First-principles data

Within r2SCAN+rVV10, I4mm Pb2ZrTiO6(110) [perovskite (100)] on P-3m1 CaMg2Bi2(0001) is found to have a work of separation of 1.31 J/m², a shortest distance across of 2.03 Å and an interface dipole of -0.866 eV.
Within r2SCAN+rVV10, Fm-3m VN(100) on Cm AlGa3N4(010) [wurtzite (11-20)] (remark: this method failed a lab check: work of separation) is found to have a work of separation of 1.53 J/m².
Within r2SCAN+rVV10, Cmcm LaRh(010) on Pm-3m RuAl(110) is found to have a work of separation of 2.85 J/m², a shortest distance across of 2.43 Å and a contact potential of -1.86 eV.
Within r2SCAN+rVV10, R-3m KLaO2(10-14) on R-3c Al2O3(11-23), fit 2 is found to have a work of separation of 1.97 J/m², a shortest distance across of 1.74 Å and an interface dipole of -2.22 eV.
Na$_2$S (111) covered by NaYS$_2$ (0001) was studied in r2SCAN+rVV10, where its work of separation equals 0.630 J/m², its shortest distance across equals 2.66 Å and its interface dipole equals -1.19 eV.
Within r2SCAN+rVV10, Zr (10-10) covered by TiN (100) is found to have a work of separation of 2.95 J/m², a shortest distance across of 2.19 Å and a contact potential of -0.954 eV.
CuS (0001) covered by TiAl$_3$ (001) was studied in r2SCAN+rVV10, where its work of separation equals 3.12 J/m², its shortest distance across equals 2.22 Å and its contact potential equals 0.570 eV.
Mo (110) on a X1 oxyorthosilicate-structured La$_2$SiO$_5$ (100) substrate was studied in r2SCAN+rVV10 (remark: this method failed a lab check: a work of adhesion's change between two substrates), where its work of separation equals 1.37 J/m², its work of adhesion (at most twice the metal's surface energy) equals 1.37 J/m² and its contact angle equals 126 degrees.